{"formula": "ordered HfGe0.5Si0.5O4", "sg": "Cmm2, #35", "xc": "PET-OMat-S (machine-learned potential)", "volume [Å³/atom]": 10.7}
{"formula": "ordered KBr0.5I0.5", "sg": "P4/mmm, #123", "xc": "GGA-PBE", "volume [Å³/atom]": 37.0}
{"formula": "Nb2MoVO8", "sg": "Cmm2", "xc": "GGA-PBEsol", "remark": "not the ground state", "volume [Å³/atom]": 11.0}
{"formula": "AgAuHgSiSe4", "sg": "I-4, #82", "xc": "DFT-LDA", "volume [Å³/atom]": 24.4}
{"formula": "SrPtCoAs2", "sg": "P2_1/c, #14", "xc": "GGA-PBE", "volume [Å³/atom]": 18.5}
{"formula": "ordered Na0.5Li0.5NbO3", "sg": "R3, #146", "case": "at 6 GPa", "xc": "MACE-MPA-0 (machine-learned potential)", "volume [Å³/atom]": 11.3}
{"formula": "ordered CdSe0.5Te0.5", "sg": "Ima2, #46", "xc": "bond-order (force field)", "volume [Å³/atom]": 30.6}
{"formula": "ordered Ga0.5Al0.5P", "sg": "P2/m, #10", "xc": "GGA-PBEsol", "volume [Å³/atom]": 20.6}